Simulation summary

r2SCAN+rVV10 with HSE06 band edges predicts that a missing As atom in Sr₃Al₂As₄ (space group C2/c, #15) (site 8f at 0.16 0.08 0.57, in the growth that favours it most) (remark: further charges may be stable) has a formation energy with Fermi level in mid gap of 1.77 eV.
r²SCAN predicts that a self-trapped hole (STH) in ScAlO₃ perovskite has a trapping energy of 0.43 eV, a level above valence band of 1.77 eV and a distortion energy of 1.34 eV.
r2SCAN+rVV10 gives InTe-II(111) surface (top layer Te, then In) a work function of 5.08 eV.
HSE06 on a learned potential's paths predicts that migration of the Tl vacancy in TlHg₅Cl₁₁ (space group C2/m, #12) (ion charge: 1, path: the easiest) has a migration barrier of 1.56 eV.
r2SCAN with HSE06 band edges gives F on O's site in SrHfSi3O9 (space group P-6c2) (site 12l at 0.09 0.39 0.12, in the growth that favours it most) a formation energy with Fermi level in mid gap of 0.41 eV.
HSE gives a missing S atom in InSb₂S₄Cl (space group C2/m, #12) (site 4i at 0.04 0 0.22) (remark: further charges may be stable) a transition level above valence band (+2/-2) of 1.48 eV and a transition level below conduction band (+2/-2) of 0.72 eV.
HSE predicts that N on the Se site in ordered ZnTe₀.₅Se₀.₅ (space group I4̄2d, #122) has a transition level above valence band (0/-1) of 0.06 eV and a transition level below conduction band (0/-1) of 2.23 eV.
PBE0 predicts that Si on the Hf site adjacent to Si on the Hf site in ordered Hf₀.₅Zr₀.₅O₂ (space group Pc, #7) (an ordered alloy) (remark: the host may rearrange around Si_Hf–Si_Hf(+2)) has a binding energy (positive if they attract) (Si_Hf(+1) + Si_Hf(+1) → Si_Hf–Si_Hf(+2)) of 0.78 eV.